{"compound": "MnFe5Cd4", "space_group": "P4/mmm", "method": "GGA-PBEsol", "remark": "doubtful", "incompressibility [GPa]": 137}
{"compound": "RuSb₄", "space_group": "C222₁", "method": "DFT-LDA", "incompressibility [GPa]": 96}
{"compound": "Ag₂Se", "space_group": "Cmcm", "method": "r²SCAN", "incompressibility [GPa]": 28}
{"compound": "ZrTeFI", "space_group": "P1", "method": "rVV10", "incompressibility [GPa]": 36}
{"compound": "Sn₂PbCdTe₄", "space_group": "Cmmm", "method": "N12", "incompressibility [GPa]": 43}
{"compound": "AgCu₂PSe₄", "space_group": "P4̄2m", "method": "MACE-MPA-0 (machine-learned potential)", "incompressibility [GPa]": 16}
{"compound": "Hf₅Co", "space_group": "Cmmm", "method": "PET-OMat-S (machine-learned potential)", "incompressibility [GPa]": 111}
{"compound": "Sc₃BiN", "space_group": "Pm3̄m", "method": "GGA-PBEsol", "incompressibility [GPa]": 109}
{"compound": "CaSc2O4", "space_group": "Fd-3m", "method": "MACE-MPA-0+D3(BJ) (machine-learned potential)", "incompressibility [GPa]": 130}
{"compound": "wurtzite MgTe", "method": "WC", "incompressibility [GPa]": 37}
{"compound": "Zr₅Au₃", "space_group": "P4/mmm", "method": "GGA-PBEsol", "incompressibility [GPa]": 135}
{"compound": "Sc₃Rh₂Ag₃", "space_group": "P6̄2m", "system": "cell parameters taken from Sc₃Co₂Ag₃", "method": "SevenNet-l3i5 (machine-learned potential)", "incompressibility [GPa]": 132}